DFT results

- orthorhombic Er₂GaTe (Cmcm): HSE cutoff MFP giving half of the total lattice thermal conductivity at 300 K by the BTE with the HSE06 hybrid functional 34.3 nm, 4ph share of the total scattering rate of heat-carrying phonons at 300 K (HSE06 phonon BTE) 7.0 %
- Tb2PbTe (I41/amd): HSE (remark: 4f moments left out) total magnetic moment per atom 0.00 μ_B/atom